Within PBE, a (11-20) slab of BaMgC2O6 [R-3m] (10.2 Å thin film) is found to have a conduction band minimum below the vacuum level of 2.62 eV.

A neutral Zr vacancy (VZr) in a sheet of Hf2ZrS6 (supercell size: 36 atoms) was studied in PBEsol, where its conduction band minimum below the vacuum level equals 5.24 eV.

A (11-20) slab of MgZrN2 [R-3m] (4.8 Å thin film) was studied in HSE06, where its conduction band minimum below the vacuum level equals 3.14 eV.

Experimentally, PbS (Fm-3m) has an electron affinity of 4.6 eV (300 K). Within LDA, a (110) slab of rock-salt PbS (12.7 Å thin film) is found to have a conduction band minimum below the vacuum level of 3.84 eV.